Computed values

Within PBEsol ΔSCF on HSE06 geometries, an N atom (bonded to 1 Al at 1.90 Å and 3 Ga at 1.95 to 2.00 Å; 3.1 Å from the defect's centre; 6.1 Å into the Al0.25Ga0.75N from the interface at the Ga face (0001) of GaN) at an N vacancy (charge 0; spin moment 1 μB; 6.1 Å into the Al0.25Ga0.75N from the interface at the Ga face (0001) of GaN) in a stack of Al0.25Ga0.75N grown pseudomorphically on GaN(0001) (remark: atoms' shifts narrowly missed their lab check; one small model of the interface; the alloy is an ordered stand-in) is found to have an initial-state part of the N 1s shift (relative to the same atom without the defect) of 0.15 eV and a final-state (screening) part of the N 1s shift (relative to the same atom without the defect) of -0.16 eV.

A surface N atom (bonded to 2 Si, and to W of the adsorbate; 0.2 Å below the adsorbate-free surface's top heavy atom) beside the adsorbed product of the step WF5* → WF4* + F* (earlier: WF6 dissociates at its bond to F) on pristine β-Si3N4(0001) (coverage 0.67 per nm²) was studied in r²SCAN ΔSCF on r²SCAN+rVV10 geometries (remark: its lab check passed, but had no case like this; the surface is metastable, as it has a lower form; the product may have lower forms), where its initial-state part of the N 1s shift (relative to the substrate's own line) equals 1.69 eV.

An N atom (bonded to 3 Ga at 1.85 Å; 2.1 Å from the defect's centre; 3.5 Å into the GaN from the interface at the N face (000-1) of GaN) at a Ga vacancy (charge -2; spin moment 1 μB; 4.2 Å into the GaN from the interface at the N face (000-1) of GaN) in a stack of Al2O3 on (0001) GaN was studied in PBEsol ΔSCF on HSE06 geometries (remark: atoms' shifts narrowly missed their lab check; one small model of the interface; the glass has partly ordered), where its initial-state part of the N 1s shift (relative to the mean line inside the GaN without the defect) equals -1.77 eV and its final-state (screening) part of the N 1s shift (relative to the mean line inside the GaN without the defect) equals -0.26 eV.

An N atom (bonded to 2 C and Zr, and to Ti of the surface; N-C 1.46 to 1.47 Å, N-Zr 2.33 Å, N-surface Ti 2.26 Å; one of 2 alike) of intact adsorbed ZrCp(NMe2)3 on clean TiN(100) surface (coverage 0.86 per nm²) was studied in r²SCAN ΔSCF on r²SCAN+rVV10 geometries (remark: not checked against measurements), where its initial-state part of the N 1s shift (relative to N bonded to 2 C and Zr in gaseous ZrCp(NMe2)3, a mean over 3 such atoms, after adding the adsorbate-free surface's work function) equals 0.83 eV.

An N atom (in C11H24N3Zr, which has no bond to the surface; bonded to 2 C and Zr; one of 2 alike) of reacted ZrCp(NMe2)3 (turned into C11H24N3Zr (with H from the slab, with no bond to the surface)) on Ru(0001) surface with a monolayer of hydrogen adsorbed at fcc hollow sites (coverage 0.99 per nm²) was studied in r²SCAN ΔSCF on r²SCAN+rVV10 geometries (remark: not checked against measurements; other products may be lower), where its initial-state part of the N 1s shift (relative to N bonded to 2 C and Zr in gaseous ZrCp(NMe2)3, a mean over 3 such atoms, after adding the adsorbate-free surface's work function) equals 2.70 eV.

An N atom (bonded to 2 C and Ti) of intact adsorbed Ti(NMe2)4 on bare W(110) (coverage 0.88 per nm²) was studied in r²SCAN ΔSCF on r²SCAN+rVV10 geometries (remark: not checked against measurements; at best metastable, as a reacted form is lower), where its initial-state part of the N 1s shift (relative to N bonded to 2 C and Ti in gaseous Ti(NMe2)4, after adding the adsorbate-free surface's work function) equals 1.71 eV.